Computed values

H–Si(100)(2×1) with one Si–H bond per dimer atom, band of the bend of CH bonded to two C and Hf (mixed with the rock of CH3 bonded to N; the 3rd highest in wavenumber of 6 such; 2 modes per cell) at the reacting site after the step Si-H* + HfCp(NMe2)3 → Si-Hf(C5H5)(NMe2)2* + HNMe2, simulation cell of 1.2 nm²
functional: DFT (PBEsol)
remark: not checked against measurements; the product may have lower forms
infrared intensity I⊥ (per cell, field perpendicular to the surface plane): 0.4 km/mol

MoP adsorbed on Mo/N-terminated β-Mo2N(001)
functional: r²SCAN+rVV10//rev-vdW-DF2
remark: the same calculation in rev-vdW-DF2 missed its lab check
formation energy with Mo(s), PH3(g) and H2(g) as reference states: -0.55 eV

glassy In2O3, O atom (bonded to 3 In; 3.66 Å from the defect) at an O vacancy (charge 0; the missing O was bonded to 3 In; nearest metals In at 1.9 Å, In at 2.0 Å, In at 2.3 Å, In at 2.5 Å and In at 3.4 Å)
functional: r2SCAN meta-GGA
remark: such values missed their lab check; a learned potential made the glass; it may ionize in a larger cell; includes a lasting rearrangement of the glass
¹⁷O C_Q: 2.63 MHz
asymmetry parameter η of the electric field gradient tensor: 0.49

dissociation of adsorbed cyclo[C(CH3)(SiCl)CHCHCHCH] into adsorbed cyclo[C(CH3)(Si)CHCHCHCH] and adsorbed Cl on the Si-terminated (210) surface of HfSi (cell axes ordered b < c < a)
functional: harmonic transition-state theory on RPBE//rev-vdW-DF2
log10 of the forward rate constant in s⁻¹ at 200 °C: 10.8
log10 of the forward rate constant in s⁻¹ at 300 °C: 11.2
log10 of the forward rate constant in s⁻¹ at 400 °C: 11.4
log10 of the backward rate constant in site⁻¹ s⁻¹ at 300 °C and unit coverages: 10.7